Calculated properties

At the r2SCAN meta-GGA level, MgVTeO6 in #163 shows an elastic constant C11 of 292 GPa, an elastic constant C12 of 127 GPa, an elastic constant C13 of 59.7 GPa, an elastic constant C33 of 159 GPa, an elastic constant C44 of 54.8 GPa and an elastic constant C15 of -4.0 GPa.

According to r2SCAN meta-GGA, C14 Laves phase ThMn2 in #194 has an elastic constant C11 of 129 GPa, an elastic constant C12 of 30.2 GPa, an elastic constant C13 of 24.1 GPa, an elastic constant C33 of 133 GPa and an elastic constant C44 of 45.9 GPa.

At the r2SCAN meta-GGA level, the Ba-Rh-Zn compound Ba5Rh2Zn5 in #12 shows an elastic constant C44 of 12.1 GPa, an elastic constant C55 of 11.5 GPa, an elastic constant C66 of 12.9 GPa, an elastic constant C15 of 2.4 GPa, an elastic constant C25 of 1.4 GPa and an elastic constant C35 of 3.0 GPa.

At the r2SCAN meta-GGA level, AgGaSeS in Cc shows an elastic constant C44 of 23.5 GPa, an elastic constant C55 of 23.6 GPa, an elastic constant C66 of 14.0 GPa, an elastic constant C15 of -6.1 GPa, an elastic constant C25 of 1.1 GPa and an elastic constant C35 of -3.6 GPa.

At the r2SCAN meta-GGA level, the V-Ir-Pd compound V2IrPd3 in #25 shows an elastic constant C11 of 361 GPa, an elastic constant C12 of 162 GPa, an elastic constant C13 of 92.2 GPa, an elastic constant C22 of 290 GPa, an elastic constant C23 of 197 GPa and an elastic constant C33 of 300 GPa.

According to r2SCAN+rVV10, Cs2Tb6N2Te7 in #12 has an elastic constant C11 of 48.6 GPa, an elastic constant C12 of 18.2 GPa, an elastic constant C13 of 31.7 GPa, an elastic constant C22 of 81.0 GPa, an elastic constant C23 of 24.9 GPa and an elastic constant C33 of 59.5 GPa.

At the r2SCAN+U level, CaMnTeO6 in #149 shows an elastic constant C11 of 271 GPa, an elastic constant C12 of 112 GPa, an elastic constant C13 of 61.6 GPa, an elastic constant C33 of 130 GPa, an elastic constant C44 of 49.6 GPa and an elastic constant C15 of -14.5 GPa.

According to r2SCAN meta-GGA, LaCoN in P42/mmc has an elastic constant C11 of 288 GPa, an elastic constant C12 of 54.0 GPa, an elastic constant C13 of 72.0 GPa, an elastic constant C33 of 208 GPa, an elastic constant C44 of 42.4 GPa and an elastic constant C66 of 31.0 GPa.

According to r2SCAN+U, strontium copper nickel fluoride (SrCuNiF6) in #5 has an elastic constant C44 of 38.2 GPa, an elastic constant C55 of 37.9 GPa, an elastic constant C66 of 16.2 GPa, an elastic constant C15 of 11.4 GPa, an elastic constant C25 of -15.2 GPa and an elastic constant C35 of 1.8 GPa.

At the r2SCAN meta-GGA level, niobium cobalt germanide (Nb2CoGe) in #11 shows an elastic constant C46 of 19.9 GPa.

According to r2SCAN meta-GGA, the Sr-Pt-In-Sn compound Sr2Pt2In3Sn in #8 has an elastic constant C46 of 0.4 GPa.

According to r2SCAN meta-GGA, gold(III) phosphate in #15 has an elastic constant C11 of 94.6 GPa, an elastic constant C12 of 25.7 GPa, an elastic constant C13 of 34.3 GPa, an elastic constant C22 of 28.1 GPa, an elastic constant C23 of 23.3 GPa and an elastic constant C33 of 80.4 GPa.

At the r2SCAN meta-GGA level, zirconium iron cobalt silicide (ZrFeCoSi2) in #119 shows an elastic constant C11 of 341 GPa, an elastic constant C12 of 133 GPa, an elastic constant C13 of 125 GPa, an elastic constant C33 of 337 GPa, an elastic constant C44 of 122 GPa and an elastic constant C66 of 141 GPa.

According to r2SCAN meta-GGA, LaZr4S8 in R-3m has an elastic constant C11 of 135 GPa, an elastic constant C12 of 30.7 GPa, an elastic constant C13 of 31.5 GPa, an elastic constant C33 of 75.1 GPa, an elastic constant C44 of 30.5 GPa and an elastic constant C14 of -12.2 GPa.

At the r2SCAN meta-GGA level, K3TeO3F3 in #146 shows an elastic constant C15 of -2.6 GPa.

According to r2SCAN meta-GGA, barium indium germanide (Ba3In4Ge4) in #71 (remark: elastically unstable) has an elastic constant C44 of -6.3 GPa, an elastic constant C55 of 6.1 GPa and an elastic constant C66 of 16.3 GPa.

At the r2SCAN meta-GGA level, the Ni-Cu compound NiCu3 in #10 (remark: elastically unstable) shows an elastic constant C46 of -63.2 GPa.

According to r2SCAN+rVV10, nickel aluminum telluride (Ni5AlTe2) in #139 has an elastic constant C11 of 129 GPa, an elastic constant C12 of 11.5 GPa, an elastic constant C13 of 33.6 GPa, an elastic constant C33 of 53.5 GPa, an elastic constant C44 of 26.6 GPa and an elastic constant C66 of 64.3 GPa.

At the r2SCAN+rVV10 level, zirconium tantalum sulfide (ZrTaS4) in #10 shows an elastic constant C11 of 166 GPa, an elastic constant C12 of 31.5 GPa, an elastic constant C13 of 9.3 GPa, an elastic constant C22 of 166 GPa, an elastic constant C23 of 10.0 GPa and an elastic constant C33 of 43.5 GPa.

According to r2SCAN meta-GGA, the Sr-Ir-Pt-In compound Sr2IrPtIn4 in #38 has an elastic constant C11 of 101 GPa, an elastic constant C12 of 69.1 GPa, an elastic constant C13 of 32.7 GPa, an elastic constant C22 of 113 GPa, an elastic constant C23 of 40.1 GPa and an elastic constant C33 of 72.6 GPa.

According to r2SCAN meta-GGA, scandium titanium sulfide (ScTi4S8) in #166 has an elastic constant C11 of 165 GPa, an elastic constant C12 of 35.1 GPa, an elastic constant C13 of 35.4 GPa, an elastic constant C33 of 100 GPa, an elastic constant C44 of 42.2 GPa and an elastic constant C14 of -10.9 GPa.

At the r2SCAN meta-GGA level, strontium niobium oxide (Sr6Nb2O11) in #1 shows an elastic constant C44 of 50.9 GPa, an elastic constant C55 of 46.0 GPa, an elastic constant C66 of 44.5 GPa, an elastic constant C14 of -1.3 GPa, an elastic constant C15 of 1.7 GPa and an elastic constant C16 of 4.2 GPa.

At the r2SCAN meta-GGA level, magnesium silver antimonide (Mg2Ag8Sb) in #12 shows an elastic constant C46 of 4.6 GPa.

According to r2SCAN meta-GGA, La4O4Se2S in #38 has an elastic constant C44 of 45.1 GPa, an elastic constant C55 of 15.0 GPa and an elastic constant C66 of 46.9 GPa.

According to r2SCAN meta-GGA, the Zr-Ir-Bi compound Zr4IrBi2 in #140 has an elastic constant C11 of 146 GPa, an elastic constant C12 of 55.2 GPa, an elastic constant C13 of 50.4 GPa, an elastic constant C33 of 202 GPa, an elastic constant C44 of 43.0 GPa and an elastic constant C66 of 62.3 GPa.

At the r2SCAN+rVV10 level, C14H15ClO2S in #2 shows an elastic constant C44 of 4.9 GPa, an elastic constant C55 of 10.0 GPa, an elastic constant C66 of 7.0 GPa, an elastic constant C14 of -1.7 GPa, an elastic constant C15 of -3.8 GPa and an elastic constant C16 of 0.1 GPa.

At the r2SCAN+rVV10 level, ordered AuTe0.5Se0.5 in #8 shows an elastic constant C44 of 23.2 GPa, an elastic constant C55 of 19.4 GPa, an elastic constant C66 of 3.1 GPa, an elastic constant C15 of -18.1 GPa, an elastic constant C25 of 9.9 GPa and an elastic constant C35 of -3.5 GPa.

At the r2SCAN meta-GGA level, Ba2La2Si4O13 in #2 shows an elastic constant C24 of 5.3 GPa, an elastic constant C25 of 4.8 GPa, an elastic constant C26 of 8.1 GPa, an elastic constant C34 of 1.9 GPa, an elastic constant C35 of -1.6 GPa and an elastic constant C36 of 1.5 GPa.

At the r2SCAN meta-GGA level, the Cu-Zn-Al compound CuZnAl4 in #141 shows an elastic constant C11 of 141 GPa, an elastic constant C12 of 67.7 GPa, an elastic constant C13 of 67.1 GPa, an elastic constant C33 of 147 GPa, an elastic constant C44 of 71.9 GPa and an elastic constant C66 of 72.3 GPa.

According to r2SCAN+rVV10, C14H14BrFO in #1 has an elastic constant C11 of 20.1 GPa, an elastic constant C12 of 14.8 GPa, an elastic constant C13 of 8.2 GPa, an elastic constant C22 of 23.6 GPa, an elastic constant C23 of 7.1 GPa and an elastic constant C33 of 20.1 GPa.

At the r2SCAN+rVV10 level, Cu2CdGeTe3S in #8 shows an elastic constant C46 of -0.7 GPa.

According to r2SCAN meta-GGA, thulium magnesium germanide (Tm2MgGe2) in #127 has an elastic constant C11 of 146 GPa, an elastic constant C12 of 45.9 GPa, an elastic constant C13 of 52.3 GPa, an elastic constant C33 of 153 GPa, an elastic constant C44 of 81.9 GPa and an elastic constant C66 of 74.1 GPa.